DFT-r2SCAN predicts that double perovskite Ba2YSbO6 (Fm-3m, no. 225) has a calculated Eg^dir of 4.683 eV.